DFT results

Compound  Space group  System  Theory  Remark  Result
rhombohedral W2CSi  R-3m  lattice parameters set to Ta2CSi values  PBEsol  -  mean nearest-neighbor separation 2.298 Å; mean distance between the tungsten site and the 3 closest atoms 2.134 Å
SbGa2AlN4  P-42m  -  PET-MAD-S 1.6 (machine-learned potential)  -  average volume per atom 12.6 A^3/atom
cubic LuB6 (lutetium hexaboride)  Pm-3m  -  PET-MAD-S 1.6 (machine-learned potential)  -  average volume per atom 9.5 A^3/atom
tetragonal BaCdSbF  P4/nmm  lattice parameters set to BaCdAsF values  TPSS  -  calculated band-gap energy 0.38 eV
tetragonal Na4MgAg  I422  -  PBEsol  -  crystal density 2.147 g/cm3; mean nearest-neighbor separation 3.107 Å; unit-cell edge length a 7.896 Å; unit-cell edge length c 5.559 Å; mean distance between the silver site and the 2 closest atoms 2.779 Å
tetragonal PbSnTi2O6  P4/mmm  -  PBE  doubtful  electron band mass 0.67 mₑ
rhombohedral PbSnO2  R3m  -1.5% equibiaxial strain in (0001)  LDA  -  elastic strain energy 3.296 meV/atom; half-trace of the in-plane stress tensor (compression negative) -2.054 GPa
SnSiO4  Cc  -1.2% uniaxial strain along [010]  LAK  -  electron band mass 0.49 mₑ